First-principles data

When an In dangling bond (back-bonded to two P and one O) near the HfO2/In-terminated InP(001) interface (1.0 Å deep in InP, measured from interface 2, its cation-terminated (001) bottom face adjoining HfO2) is calculated with hybrid DFT (HSE06) (remark: one site in one model; shallow levels aren't counted), the stable charge from the valence band maximum to the conduction band minimum of InP is 1 e.

We ran hybrid DFT (HSE06) on the oxygen vacancy (V_O) close to the interface of indium-terminated InP(001) with Al2O3 (3.5 Å into the amorphous Al2O3 from interface 1, the upper cation-terminated (001) face of InP against Al2O3, at a site bonded to 3 Al) (remark: one site in one model; shallow levels aren't counted; includes a wider rearrangement of the stack; a lower structure may be missing) and found that its stable charge from the valence band maximum to the conduction band minimum of InP is 2 e.